LaSeS in P21/c by HSE => calculated minimum direct band gap 1.59 eV
Sn3IrF3 in R-3c by r²SCAN => calculated minimum direct band gap 1.15 eV
monoclinic indium monoselenide by HSE06+D3 => calculated minimum direct band gap 1.72 eV, ρ_calc 6.46 g/cc, E_compound − E_competing phases -32 meV atom⁻¹ [lab value: InSe (phase not stated): density 5.55 g/cm³; InSe (rhombohedral, R3m): smallest direct gap 1.35 eV]
TlBiO2 in R3m by HSE => calculated minimum direct band gap 0.48 eV
SrSn3S4 in R3 by r2SCANh => calculated minimum direct band gap 2.21 eV, calculated band gap including spin-orbit coupling 2.08 eV, ρ_calc 4.32 g/cc, E_compound − E_competing phases 23 meV atom⁻¹
CaBiO2Cl in Pnma by HSE06+D3 => calculated minimum direct band gap 4.84 eV, ρ_calc 5.43 g/cc, E_compound − E_competing phases 46 meV atom⁻¹
Tl4WO5 in I4 by HSE => calculated minimum direct band gap 2.92 eV
Sr3Ca2Ge2N6 in C2/c by HSE => calculated minimum direct band gap 2.94 eV, ρ_calc 4.46 g/cc, E_compound − E_competing phases -22 meV atom⁻¹